Simulation summary

- amorphous oxide with a metal composition of In:Ga:Zn = 1:4:1, O atom (bonded to 2 Ga and 1 Zn; 2.85 Å from the defect) at interstitial H (charge +1; as a hydroxyl; nearest metals Ga at 2.4 Å, Ga at 2.4 Å, Ga at 2.8 Å, Zn at 2.9 Å and Ga at 3.0 Å): LAK on r²SCAN geometries (remark: such values missed their lab check; a learned potential made the glass) ¹⁷O C_Q 4.51 MHz
- indium zinc oxide (amorphous, 1 In per 2 Zn), O atom (bonded to 2 In and 2 Zn; 2.88 Å from the defect) at an O vacancy (charge 0; the missing O was bonded to 3 In and 2 Zn; nearest metals Zn at 1.6 Å, In at 1.9 Å, In at 2.4 Å, Zn at 2.4 Å and In at 2.7 Å): HSE06 on r²SCAN geometries (remark: such values missed their lab check; a learned potential made the glass; includes a lasting rearrangement of the glass) ¹⁷O C_Q 3.54 MHz
- amorphous oxide with a metal composition of In:Ga:Zn = 2:3:1, O atom (bonded to 3 In and 1 Ga; 3.11 Å from the defect) at an O vacancy holding one H (charge +1; as H on metal; the missing O was bonded to 1 In, 1 Ga and 1 Zn; nearest metals In at 1.7 Å, Zn at 2.1 Å, Ga at 2.4 Å, In at 3.2 Å and In at 3.4 Å): HSE06 on r²SCAN geometries (remark: such values missed their lab check; a learned potential made the glass; includes a lasting rearrangement of the glass; the sign means little, as η is near 1) ¹⁷O C_Q -2.53 MHz
- amorphous oxide with a metal composition of In:Ga:Zn = 5:1:6, O atom (bonded to 3 In at 2.01 to 2.07 Å), defect-free, melt-quenched sample 5: LAK on r²SCAN geometries (remark: such values missed their lab check; a learned potential made the glass) ¹⁷O C_Q 4.68 MHz